Calculated properties

Q: What does MACE-MPA-0 (machine-learned potential) give for CdZnSn2Sb4 (Ama2)?
A: The Hill shear modulus is 10.23 GPa, the VRH-averaged elastic modulus E is 28.21 GPa, the maximum zone-centre vibrational frequency of the computational cell is 190.5 cm^-1, the Poisson's ratio (Voigt–Reuss–Hill average) is 0.379, the polycrystalline longitudinal elastic wave velocity vl is 3.095 km/s and the speed of sound (shear waves, polycrystal) is 1.366 km/s.